{"compound": "Hf3Pd4Ge2Si2", "space_group": "C2/m", "system": "neutral O interstitial, 33-atom cell, from the pure elements", "method": "GGA-PBEsol", "defect formation energy [eV]": -2.16}
{"compound": "In2Ga3Al2Sb7", "space_group": "Imm2", "system": "neutral In-on-Al antisite (site 2 of 2), 28-atom cell, from the pure elements", "method": "HSE", "remark": "doubtful: it includes the strain energy of another functional's geometry", "defect formation energy [eV]": 0.15}